Simulation summary

Q: What does DFT-PBEsol give for CoPd4 (I4/m) (spins ferromagnetic)?
A: The magnetic moment is 0.7 μ_B/atom.